- monoclinic FeScSi₂O₇ (C2), element: Li: r2SCAN+U computed Eg (Li-filled) 3.44 eV
- monoclinic HfZrPd₂Au₄ (P2/c), (010)-oriented surface: r2SCAN (remark: on (010), nearest to Au) H₂ dissociated-state energy with the fragments next to each other (r2SCAN meta-GGA) -0.07 eV
- tetragonal MgTiVO₄ (P4₁22), (001)-oriented surface: r2SCAN+U specific surface energy 1.53 J m-2
- CsMgF3 (Pm-3m), (211) surface: r2SCAN+rVV10 ionization energy 7.63 eV
- orthorhombic Al₄Ge₃Sb₄SiO₂₄ (Pmm2): r2SCAN+rVV10 ρ 5.83 g/cm³, decomposition energy (negative if stable) 24 meV per atom, crystal binding energy relative to isolated atoms 5.40 eV atom⁻¹
- La2AlRuO6 (P21/c), (11-2) surface: r2SCAN (remark: perhaps lowered by a distortion) specific surface energy 1.39 J m-2
- tetragonal LaPd₆Sn (P4/mmm), (201)-oriented surface: RPBE oxygen adsorption energy calculated with the RPBE functional 0.34 eV, ΔE_ads(CO) at the RPBE level -1.34 eV, ΔE(*O) − ΔE(*CO) (GGA-RPBE) 1.68 eV
- EuAg3MgIr3(SO4)8 (C2/m): HSEsol (remark: the magnetic order is undecided) magnetic moment 0.15 Bohr magnetons per atom
- Ni3CoTe8 (Pmma), (011) surface, no spin: r2SCAN specific surface energy 0.38 J m-2
- tetragonal CdZnSe₂ (P4̄m2): r2SCAN+rVV10 Wulff shape elongation 1, flatness of the Wulff construction 1.02, percentage area of the main crystallographic form in the equilibrium habit 67 %, mean surface energy of the equilibrium morphology 0.50 J m-2, E_f of a 5 nm nanoparticle -0.659 eV atom⁻¹, sphericity Ψ of the equilibrium particle shape 0.91
- trigonal Tl₂CdO₂ (P3̄m1): HSE06 computed minimum direct band gap 2.04 eV
- trigonal CsTh₂As₂P (P3̄m1): r2SCAN+rVV10 ρ 6.75 g/cm³, decomposition energy (negative if stable) 35 meV per atom, crystal binding energy relative to isolated atoms 5.18 eV atom⁻¹